At the DFT-LDA level, Cd3Se2Te (No. 156) (remark: doubtful: it includes the strain energy of another functional's geometry) shows a formation energy per atom of -0.4 eV/atom.

At the DFT (PBEsol) level, W2MoSi6 (No. 21) shows a formation energy per atom of -0.4 eV/atom.

At the r2SCAN+SOC level, ThCd2 (No. 191) (remark: doubtful: it includes the strain energy of another functional's geometry) shows a formation energy per atom of -0.2 eV/atom.

According to PET-MAD-S 1.6+D3(BJ) (machine-learned potential), AuScSSe (P3m1) has a formation energy per atom of -1.1 eV/atom.

According to DFT-LDA, monoclinic InGaO3 (remark: doubtful: it includes the strain energy of another functional's geometry) has a formation energy per atom of -2.0 eV/atom.

At the r2SCAN+rVV10 level, SnGeBi4Te8 (C2/m) (remark: doubtful: it includes the strain energy of another functional's geometry) shows a formation energy per atom of -0.2 eV/atom.

According to DFT (PBE), ordered LiAlSi0.5Ge1.5O6 (No. 1) has a formation energy per atom of -2.3 eV/atom.

According to PBE+D3(BJ), Bi4AsTe4Cl (No. 12) has a formation energy per atom of -0.3 eV/atom.

According to DFT (PBE), Ta2As3P (Cm) (remark: doubtful: it includes the strain energy of another functional's geometry) has a formation energy per atom of -0.5 eV/atom.

At the r2SCAN meta-GGA level, ordered CsYHgSe1.5S1.5 (No. 8) shows a formation energy per atom of -1.5 eV/atom.

According to r2SCAN+D3(BJ), a free-standing 2D crystal of Bi6Te5SSe3 (remark: doubtful: it includes the strain energy of another functional's geometry) has a formation energy per atom of -0.3 eV/atom.

According to r2SCAN meta-GGA, Ta2O5 (No. 65) (remark: doubtful: it includes the strain energy of another functional's geometry) has a formation energy per atom of -3.1 eV/atom. Experiment gives Ta2O5 (β, orthorhombic) a formation enthalpy of -2047.3 kJ/mol, or -3.0313 eV/atom.